DFT results

When Heusler SnZrRu2 is calculated with r2SCAN meta-GGA, the calculated band gap is 0.0 eV.

We ran DFT (PBEsol) on manganese monoboride (MnB) in #63 and found that its bulk modulus is 277 GPa.

When the (0001) surface of KZr2O2N in P63/mmc is calculated with r2SCAN meta-GGA, the work function is 2.8 eV.

We ran HSE06 hybrid DFT on AlPoI in #14 and found that its calculated least direct gap is 2.89 eV.

When Mo12Zr5PdO48 in #147 is calculated with HSE06 hybrid DFT, the calculated least direct gap is 3.28 eV and the calculated band gap with spin-orbit coupling is 3.21 eV.

We ran r2SCAN+rVV10 on CsVN2 in Fd-3m and found that its bulk modulus is 119 GPa.

We ran r2SCANh on Sc3CrO6 in R-3 and found that its calculated least direct gap is 4.45 eV, its density is 4.16 g/cm³ and its energy above competing phases is -8 meV/atom.

When MoGa6In8SiF32 in #12 is calculated with HSE06 hybrid DFT, the calculated least direct gap is 2.12 eV.